{"compound": "wurtzite aluminum nitride", "space_group": "P6₃mc", "system": "nearest-neighbor V_N–Y_Al pair, charge -2, spin 1/2, about Cs symmetry, nucleus: Al with 4 N at 1.86 to 1.90 Å, 5.3 Å from the atom with the most spin, mean of 2 alike", "method": "HSE", "remark": "the isotropic part lacks core polarization", "isotropic hyperfine parameter a for ²⁷Al [MHz]": 36.1, "²⁷Al dipolar hyperfine coupling b (A_∥ = a_iso + 2b) [MHz]": 2.13}
{"compound": "α-Al2O3", "space_group": "R-3c", "system": "Si on Al's site next to interstitial O, charge 0, spin 1/2, about C1 symmetry, nucleus: Al with 6 O at 1.83 to 2.06 Å, 2.31 Å from the atom with the most spin", "method": "r2SCAN on HSE06 geometries", "remark": "this charge is never the stable one; the isotropic part lacks core polarization", "isotropic hyperfine parameter a for ²⁷Al [MHz]": -17.3, "²⁷Al dipolar hyperfine coupling b (A_∥ = a_iso + 2b) [MHz]": 0.77}